Zr6TaIr5 [Cmmm, #65] was studied in r2SCAN, where its real dielectric function ε1(633 nm) equals -5.0 and its imaginary permittivity ε″ at 633 nm equals 26.
Mg7Pd2In2 [Immm] was studied in r2SCAN, where its real dielectric function ε1(633 nm) equals -6.1 and its imaginary permittivity ε″ at 633 nm equals 24.
Within r2SCAN, Ca3Ir4Si4 [I-43m] is found to have a real dielectric function ε1(633 nm) of -0.80 and an imaginary permittivity ε″ at 633 nm of 8.9.
Within r2SCAN, Mg5Au2Ga5 [C2/m, #12] is found to have a real dielectric function ε1(633 nm) of -13 and an imaginary permittivity ε″ at 633 nm of 25.
Within r2SCAN+rVV10, Ag2MgInTe4 [I-4, #82] is found to have a real dielectric function ε1(633 nm) of 6.2 and an imaginary permittivity ε″ at 633 nm of 0.77.
Within r2SCAN, Y2PdSn4 [Amm2, #38] is found to have a real dielectric function ε1(633 nm) of 1.4 and an imaginary permittivity ε″ at 633 nm of 23.
ScMg2Al [Cmcm, #63] was studied in r2SCAN, where its real dielectric function ε1(633 nm) equals -8.7 and its imaginary permittivity ε″ at 633 nm equals 23.
Within r2SCAN, ordered Mg1.5Zn3.5Al [R-3m, #166] is found to have a real dielectric function ε1(633 nm) of -27 and an imaginary permittivity ε″ at 633 nm of 29.
Within r2SCAN, CaMg2Zn2In2 [R-3m, #166] is found to have a real dielectric function ε1(633 nm) of -4.4 and an imaginary permittivity ε″ at 633 nm of 27.
Within r2SCAN, ZrNiIrZn [I-4m2, #119] is found to have a real dielectric function ε1(633 nm) of -0.38 and an imaginary permittivity ε″ at 633 nm of 22.
BaSrAuGeSi2 [Fmmm, #69] was studied in r2SCAN, where its real dielectric function ε1(633 nm) equals 10 and its imaginary permittivity ε″ at 633 nm equals 18.
La3Ir2Al4 [C2/m, #12] was studied in r2SCAN, where its real dielectric function ε1(633 nm) equals -1.9 and its imaginary permittivity ε″ at 633 nm equals 18.
Within r2SCAN, InGa [Pmmn] is found to have a real dielectric function ε1(633 nm) of -46 and an imaginary permittivity ε″ at 633 nm of 17.
BaPt2 [P6/mmm] was studied in r2SCAN, where its real dielectric function ε1(633 nm) equals 9.0 and its imaginary permittivity ε″ at 633 nm equals 19.
Ca2IrIn3 [P63/mmc] was studied in r2SCAN, where its real dielectric function ε1(633 nm) equals 0.81 and its imaginary permittivity ε″ at 633 nm equals 23.
Y2NiZnC [P4/mmm, #123] was studied in r2SCAN, where its real dielectric function ε1(633 nm) equals 0.13 and its imaginary permittivity ε″ at 633 nm equals 15.
Within r2SCAN, Ni2Pd4As3 [Amm2, #38] is found to have a real dielectric function ε1(633 nm) of -2.5 and an imaginary permittivity ε″ at 633 nm of 19.
Within r2SCAN, UMn4Al8 [I4/mmm, #139] is found to have a real dielectric function ε1(633 nm) of -0.48 and an imaginary permittivity ε″ at 633 nm of 19.
Within r2SCAN, Y3NiPt2In3 [P-62m, #189] is found to have a real dielectric function ε1(633 nm) of 6.1 and an imaginary permittivity ε″ at 633 nm of 19.
LaMnGa6 [P4/mmm, #123] was studied in r2SCAN, where its real dielectric function ε1(633 nm) equals -2.2 and its imaginary permittivity ε″ at 633 nm equals 27.
Hf2Co2In [Immm] was studied in r2SCAN, where its real dielectric function ε1(633 nm) equals 0.24 and its imaginary permittivity ε″ at 633 nm equals 20.
Within r2SCAN+rVV10, InBi [P63/m] is found to have a real dielectric function ε1(633 nm) of -20 and an imaginary permittivity ε″ at 633 nm of 31.
Hf5NbRh4 [P4/mmm, #123] was studied in r2SCAN, where its real dielectric function ε1(633 nm) equals -5.3 and its imaginary permittivity ε″ at 633 nm equals 14.
Within r2SCAN, Sc3SnO [P4/mbm, #127] is found to have a real dielectric function ε1(633 nm) of 1.6 and an imaginary permittivity ε″ at 633 nm of 10.